DFT results

We ran vdW-DF3-opt2 on W2Si (space group Fddd) and found that its electronic density of states near the Fermi level (within about 0.4 eV) is 0.505 states/eV per atom.
We ran TM on Sc5PSe4 (space group I4/m) and found that its electronic density of states near the Fermi level (within about 0.4 eV) is 0.482 states/eV per atom.
When a neutral vacancy on the silver sublattice (site 2 of 3) in MgSc4Ag5 (space group P4/mmm) (40-atom simulation cell) is calculated with r²SCAN, the electronic density of states near the Fermi level (within about 0.4 eV) is 0.790 states/eV per atom.
When NbSnS2Se2 (space group C2/m) is calculated with r²SCAN, the electronic density of states near the Fermi level (within about 0.4 eV) is 0.310 states/eV per atom.